| formula | space group | case | theory | remark | result |
|---|---|---|---|---|---|
| wet-etch step in which H3PO4 in water breaks the Si-O bond of the SiO2 cluster model Si(OH)2F-OSi(OH)3 | - | no explicit water beyond the model, etchant concentration 1 mol·L⁻¹, secondary associative path (not the lowest found) | LC-ωPBE-D3(BJ)/SMD//B3LYP-D4 | this method missed its lab check | ΔG‡(25 °C, largest rise from reactants or any earlier minimum) 63.1 kJ/mol |
| the reaction cyclo[C(CH2CH3)CH2CH2CH2CH2]* → cyclo[C(CH2CH3)CH2CH2CH2CH]* + H* on Al-terminated Ni2Al3(10-11) | - | - | rev-vdW-DF2 | this method missed its lab check | activation energy from the adsorbed reactant 1.07 eV |
| intermediate of the gas-phase ligand exchange Ni(Me-amd)2 + SiH2Cl2 → Ni(Me-amd)Cl + SiH2ClN(C(CH3)(NCH3))(CH3) | - | singlet, with both the old and the new bonds; Me-amd: N,N'-dimethylacetamidinate | ωB97X-D3(BJ) | spin-contaminated | absolute net spin population of the first-reactant fragment 0.03 |
| 2H-aluminium nitride | - | Ta-for-Al substitution, charge -1, spin 3/2, about Cs symmetry, nucleus: N with 3 Al at 1.82 to 1.86 Å and 1 Ta at 2.08 Å, 2.08 Å from the atom with the most spin, mean of 2 alike | DD-PBE0 on HSE06 geometries | sensitive to the k-mesh; the sign means little, as η is near 1 | ¹⁴N quadrupole coupling constant e²qQ/h 0.20 MHz |
| trigonal ditantalum carbide | P-3m1 | interstitial Sb atom | optB86b-vdW on r²SCAN geometries | not checked against measurements; it pushes an atom of C off its site | heat of solution of Sb from bulk antimony 8.10 eV |
| layered hexagonal AlN co-doped with 8.33 cat% Ca and 8.33 cat% Hf, held flat | - | in-plane cell vectors of the wurtzite phase's (0001) plane scaled by 0% biaxial strain, one special quasi-random Al40Ca4Hf4N48 cell | HSE06 on r²SCAN+rVV10 geometries | this method missed its lab check | calculated bandgap energy (counting any defect levels) 2.92 eV |
| gas-phase dissociative electron attachment e⁻ + Hf(NHtBu)(OMe)3 → Hf(OMe)3 + NHtBu⁻ | - | - | ωB97M-V//ωB97X-D3(BJ) | not checked against measurements | 0 K thermochemical threshold energy 3.62 eV |
| a single Bi adatom on Zr(0001) | - | - | r²SCAN+rVV10 | this method missed its lab check on metal adatoms; the slab's magnetism may be an artefact | energy of adsorption from the free atom (negative for stable adsorption) -4.143 eV |
| the aqueous cleavage of the Si-O bond of SiF3-OSi(OH)3 (a cluster model of SiO2) by H3PO4 with H3O⁺ | - | 3 further explicit waters, etchant at 1 mol/L, its parts already together, associative path | PBE0-D3(BJ)/SMD//B3LYP-D4 | this method missed its lab check | ΔG‡(25 °C, largest rise from reactants or any earlier minimum) 61.5 kJ/mol; log10(k_Eyring/s⁻¹) per bond at 25 °C with 1 mol/L pre-associated etchant 2.0 |
| MoP | P-6m2 | free-standing 1.13 nm thick (11-20) film, 7 atomic layers, with 5.6 F atoms/nm² adsorbed in an ordered layer on the top face | r2SCAN | magnetic here, unlike the bulk, perhaps spuriously | separation of atomic planes 1 and 2 from the top after relaxation 1.595 Å; separation of atomic planes 2 and 3 from the top after relaxation 1.598 Å; separation of atomic planes 3 and 4 from the top after relaxation 1.627 Å |
| reaction Ti(N(CH3)2)2Cl2* → Ti(N(CH3)2)2Cl* + Cl* on Al-terminated γ-TiAl(110) precovered with 7.3 CH3 per nm² | - | in-plane cell area 1.37 nm² | optB88-vdW//rev-vdW-DF2 | the same calculation in rev-vdW-DF2 missed its lab check on clean surfaces' barriers; the barrier may be far too high, as the path may not begin at the reactant's lowest pose; the surface itself rearranges; counts from the reactant's rearranged layer; it binds differently on the clean surface | change in apparent activation energy relative to the clean surface, both measured from the gas phase 2.00 eV |
| Hf0.75Zr0.25O2:Ge (6.25 cat%) in the monoclinic P21/c phase | - | relaxed lattice parameters and positions (zero stress), one Hf23Zr7Ge2O64 SQS, no configurational averaging | LDA | not checked against measurements | relative energy with respect to the ferroelectric Pca2_1 phase -43.6 meV per formula unit |
| reaction MoCp(CO)2(NO)* + H* → Mo(CO)2(NO)* + CpH* on Mo(111) | - | - | r²SCAN+rVV10//rev-vdW-DF2 | this method puts whole depositions too far uphill; an adsorbate's ring lies on the surface, and has nearly left its metal | reaction energy at infinite separation of the adsorbed species 0.48 eV |
| bare wurtzite ZnO(10-10) | - | band of the Zn-O stretch of O bonded to Hf and three Zn (mixed with the motion of the slab's own bonds; one mode per cell) at the reacting site after the step HfCl4 → HfCl3* + Cl*, in-plane cell area of 1.3 nm² | PBEsol | the product may have lower forms | d_avg of the bonds involved in the stretching mode 2.085 Å |
| Mo3Si | Pm-3n | Ta migration by the interstitial mechanism | optB86b-vdW on r²SCAN geometries | not checked against measurements | activation energy for migration in three dimensions 1.97 eV; solution energy at the highest saddle point, relative to bulk Ta 8.84 eV; energy of the true interstitial relative to the lowest-energy configuration, in which it occupies a host site 1.48 eV; direct interstitial hopping barrier (no intermediate substitutional configuration) 0.96 eV |
| monoclinic HfO2 | P21/c | In on Hf's site next to N on O's site, charge +1, spin 1/2, on the O site with 3 Hf at a mean 2.08 Å, about C1 symmetry, nucleus: O with 1 N at 1.39 Å and 3 Hf at 2.24 to 2.29 Å, 1.39 Å from the atom with the most spin | HSE06 | - | isotropic hyperfine parameter a for ¹⁷O -12.7 MHz; A_dip(¹⁷O) (A∥ = A_iso + 2A_dip) -21.1 MHz; ¹⁷O quadrupolar coupling constant CQ -11.6 MHz; asymmetry parameter η 0.49; Voronoi spin population of the atom 0.112 electrons; PAW-sphere s spin population of the atom 0.002 electrons |